Calculated properties

When BO(110) (Pnnm) is calculated with r²SCAN+rVV10, the surface energy σ is 0.3 J m-2. We ran r²SCAN+rVV10 on AlSi₅B₂₃(001) (Cm) (remark: may be polar) and found that its surface energy σ is 2.4 J m-2. When the (331) surface of Mn6IrGa (Fm-3m) is calculated with r²SCAN, the surface energy σ is 1.8 J m-2. We ran r²SCAN on K₈Ag₂MoS₈(010) (C2) (remark: may be polar) and found that its surface energy σ is 0.2 J m-2. We ran r²SCAN+D4 on CdC₂Br₂(0001) (P3̄m1) and found that its surface energy σ is 0.1 J m-2. When W₃MnCo₄B₄(201) (Pm) is calculated with r²SCAN, the surface energy σ is 3.5 J m-2. When the (310) surface of SnGe (C2/m) is calculated with r²SCAN, the surface energy σ is 0.9 J m-2. We ran r²SCAN+rVV10 on the (110) surface of BeTe (F-43m) and found that its surface energy σ is 0.6 J m-2. When the (02-21) surface of MnFe3Si4 (R3) is calculated with r²SCAN, the surface energy σ is 2.0 J m-2. When the (10-14) surface of La2MgSiO6 (R-3) is calculated with r²SCAN, the surface energy σ is 1.3 J m-2. We ran r²SCAN on Th₂Fe₉Si(101̄0) (P3m1) and found that its surface energy σ is 1.8 J m-2. When Pt₂Cd₂In₃(041) (Cmc2₁) is calculated with r²SCAN, the surface energy σ is 0.8 J m-2.